Compound	System	Functional	Result
the first intermediate in the aqueous cleavage of the Si-Ge bond of Si(GeH3)(OH)F-GeH3 (a cluster model of SiGe) by OH⁻	3 further explicit waters, etchant at 1 mol/L, associative path; at this point: adduct	B3LYP-D4/C-PCM	length of the Si–Ge bond to the leaving group 2.408 Å
the intermediate in the aqueous cleavage of the Si-Ge bond of Si(GeH3)3-GeH3 (a cluster model of SiGe) by water (helped by H3PO4)	3 further explicit waters, etchant at 1 mol/L, direct path with no adduct; at this point: with the bond broken and a new group on the center	B3LYP-D4/C-PCM	length of the Si–Ge bond to the leaving group 4.366 Å; interatomic distance between Si and O in the new bond 1.699 Å; ∠(new bond, bond to LG) 42 °
Int-1 of uncatalysed aqueous hydrolysis of Si–Ge in the SiGe model cluster SiH2(GeH3)–GeH3	6 further explicit waters, in pure water, associative path; at this point: adduct	B3LYP-D4/C-PCM	length of the Si–Ge bond to the leaving group 2.590 Å; interatomic distance between Si and O in the new bond 1.887 Å; ∠(new bond, bond to LG) 173 °
the first transition state in the aqueous cleavage of the Si-Ge bond of Si(GeH3)2(OH)-GeH3 (a cluster model of SiGe) by water (helped by NH3)	3 further explicit waters, etchant at 1 mol/L, direct path with no adduct; at this point: Si-O forms, Si-Ge breaks and H transfer	B3LYP-D4/C-PCM	length of the Si–Ge bond to the leaving group 2.585 Å; magnitude of the imaginary vibrational frequency 688 cm^-1; interatomic distance r(Si-O) for the developing bond 1.896 Å; entering group–reaction centre–leaving group angle 180 °
intermediate 2 of the Si(GeH3)(OH)2-GeH3 + HF2⁻ reaction in water (Si–Ge scission, cluster model of SiGe)	2 further explicit waters, etchant at 1 mol/L, associative path; at this point: with the bond broken and a new group on the center	B3LYP-D4/C-PCM	length of the Si–Ge bond to the leaving group 4.298 Å; interatomic distance between Si and F in the new bond 1.627 Å; ∠(new bond, bond to LG) 101 °
first saddle point along the reaction coordinate for Si–Ge cleavage by OH⁻ in water (SiGe modeled as a Si(OH)2F-GeH3 cluster)	3 further explicit waters, etchant at 1 mol/L, associative path; at this point: Si-O forms	B3LYP-D4/C-PCM	length of the Si–Ge bond to the leaving group 2.376 Å; magnitude of the imaginary vibrational frequency 81 cm^-1; interatomic distance r(Si-O) for the developing bond 2.561 Å; entering group–reaction centre–leaving group angle 78 °
2nd intermediate of HF2⁻ with NH4⁺ cleaving the Si–Ge bond of SiH(OH)2–GeH3 (cluster model, SiGe) in aqueous solution	3 further explicit waters, etchant at 1 mol/L, its parts already together, associative path; at this point: with the bond broken and a new group on the center	B3LYP-D4/C-PCM	length of the Si–Ge bond to the leaving group 6.182 Å; interatomic distance between Si and F in the new bond 1.625 Å; ∠(new bond, bond to LG) 94 °
first intermediate in the aqueous cleavage of the Si-Ge bond of SiH(OH)2-GeH3 (a cluster model of SiGe) by OH⁻ with N(CH3)4⁺	3 further explicit waters, etchant at 1 mol/L, its parts already together, associative path; at this point: adduct	B3LYP-D4/C-PCM	length of the Si–Ge bond to the leaving group 2.622 Å
Int-1 of uncatalysed aqueous hydrolysis of Si–Ge in the SiGe model cluster SiF3–Ge(GeH3)3	3 further explicit waters, in pure water, associative path; at this point: adduct	B3LYP-D4/C-PCM	length of the Si–Ge bond to the leaving group 2.393 Å; interatomic distance between Si and O in the new bond 1.695 Å; ∠(new bond, bond to LG) 124 °
intermediate no. 3 in the aqueous reaction of the OH⁻ anion that cleaves the Si-Ge bond of SiF3-Ge(SiH3)3, a SiGe cluster model	3 further explicit waters, etchant at 1 mol/L, associative path; at this point: with the bond broken and a new group on the center	B3LYP-D4/C-PCM	length of the Si–Ge bond to the leaving group 4.265 Å
first TS of aqueous H2SO5-mediated Si-Ge bond oxidation in the SiGe model cluster Si(GeH3)(OH)2-GeH3	3 further explicit waters, etchant at 1 mol/L, its parts already together, multistep oxidation; at this point: Si-O forms and H transfer	B3LYP-D4/C-PCM	length of the Si–Ge bond to the leaving group 2.398 Å; magnitude of the imaginary vibrational frequency 31 cm^-1; interatomic distance r(Si-O) for the developing bond 2.356 Å; entering group–reaction centre–leaving group angle 86 °
the first transition state in the aqueous oxidation of the Si-Ge bond of Si(OH)3-GeH3 (a cluster model of SiGe) by H2O2 with HCl	3 further explicit waters, etchant at 1 mol/L, its parts already together, multistep oxidation; at this point: Si-O forms and 2 H transfers	B3LYP-D4/C-PCM	length of the Si–Ge bond to the leaving group 2.401 Å; magnitude of the imaginary vibrational frequency 410 cm^-1; interatomic distance r(Si-O) for the developing bond 1.904 Å; entering group–reaction centre–leaving group angle 86 °